First-principles data

Rh<sub>5</sub>Ge (space group C2/m, monoclinic) was studied in PET-MAD-S 1.6 (machine-learned potential) (remark: without LO-TO splitting), where its ω<sub>max</sub>(Γ) equals 237 cm^-1.
Within MACE-MPA-0 (machine-learned potential), BaPdP (space group P6<sub>3</sub>/mmc, hexagonal) (remark: without LO-TO splitting) is found to have an ω<sub>max</sub>(Γ) of 206 cm^-1.
Within SevenNet-l3i5 (machine-learned potential), Sr<sub>2</sub>Au<sub>3</sub>AlGa<sub>4</sub> (space group P-4m2, tetragonal) (remark: without LO-TO splitting) is found to have an ω<sub>max</sub>(Γ) of 225 cm^-1.
Within PBEsol, IrPtNi4Al6 (space group I4mm) (remark: without LO-TO splitting) is found to have an ω<sub>max</sub>(Γ) of 369 cm^-1.
Within PET-OMat-S (machine-learned potential), Sc<sub>2</sub>InTe (space group P6<sub>3</sub>/mmc, hexagonal) (remark: without LO-TO splitting) is found to have an ω<sub>max</sub>(Γ) of 223 cm^-1.
Within PET-OMat-S (machine-learned potential), GaAlNSb (space group Pmc21) (remark: without LO-TO splitting) is found to have an ω<sub>max</sub>(Γ) of 695 cm^-1.
TiFe2Si3 (space group Cmmm) was studied in PET-OMat-S (machine-learned potential) (remark: without LO-TO splitting), where its ω<sub>max</sub>(Γ) equals 446 cm^-1.
Within MACE-MPA-0 (machine-learned potential), MnPt<sub>4</sub>Cu<sub>3</sub> (space group Pmmm, orthorhombic) (remark: without LO-TO splitting) is found to have an ω<sub>max</sub>(Γ) of 215 cm^-1.